With r2SCAN meta-GGA, we obtain for V2Ni6Ir [C2/m, #12] a computed energy gap including spin-orbit interaction of 0.00 eV.
With HSE06 hybrid DFT, we obtain for HgSbAs [R3m, #160] a computed energy gap including spin-orbit interaction of 0.00 eV.
Calculations on Ti2RhPt6 [C2/m, #12] with r2SCAN meta-GGA yield a computed energy gap including spin-orbit interaction of 0.00 eV.
Calculations on Y2Ir4ZnSi3 [P-4m2, #115] with r2SCAN meta-GGA yield a computed energy gap including spin-orbit interaction of 0.00 eV.